{"formula": "beta-SiC", "case": "B_C defect", "xc": "DD-RSH-CAM", "distance between B and its nearest neighbor Si in the +1 charge state [Å]": 1.96, "displacement of B from the lattice site in charge state +1 [Å]": 0.06, "distance between B and its nearest neighbor Si in the 0 charge state [Å]": 1.93, "displacement of B from the lattice site in charge state 0 [Å]": 0.06}
{"formula": "diamond cubic Si", "case": "B_i defect", "xc": "HSE06", "distance between B and its nearest neighbor Si in the -1 charge state [Å]": 1.94}